DFT results

formula & space group & case & theory & remark & result \\
\hline
MnK$_{2}$F$_{2}$Cl$_{4}$ & I4/mmm & - & DFT (PBEsol) & - & max. Γ phonon freq. (computed cell) 633.7 cm⁻¹; largest single-site spin moment (m$_{max}$) 2.516 μ_B \\
SnGaZn$_{2}$Sr & Imm2 & - & optB88-vdW & - & atomic volume 23.4 Å³ per atom \\
ZnCdGeO$_{4}$ & Imma & - & GW (G0W0@r²SCAN) & - & calculated VBM–CBM gap 2.25 eV \\
TaY$_{3}$N$_{4}$ & Cmmm & - & DFT (PBEsol) & without LO-TO splitting & highest phonon wavenumber at q = 0 (without LO–TO splitting) 593 cm⁻¹ \\
CoCu8 & I4/mmm & - & EAM (force field) & - & lowest ω$_{opt}$(Γ) (< 0 if imaginary) 138.1 cm⁻¹ \\
NbTi$_{2}$C$_{2}$Si & P$\bar{6}$m2 & - & DFT (PBEsol) & - & elastic stiffness coefficient c$_{33}$ 343.3 GPa; elastic stiffness coefficient c$_{44}$ 168.5 GPa; VRH Poisson's ratio 0.266; longitudinal sound speed in the polycrystalline material 8.166 km s⁻¹; transverse elastic wave velocity in the polycrystal 4.612 km s⁻¹; Debye temperature derived from elastic moduli 666.4 K \\
sinoite (Si$_{2}$N$_{2}$O) & - & +1.6% (100) biaxial strain, out-of-plane dimension fixed & DD-r²SCANH & - & calculated minimum direct band gap 7.894 eV \\
InLaS$_{2}$ & R$\bar{3}$m & - & DFT (r2SCAN) & without LO-TO splitting & highest phonon wavenumber at q = 0 (without LO–TO splitting) 238 cm⁻¹ \\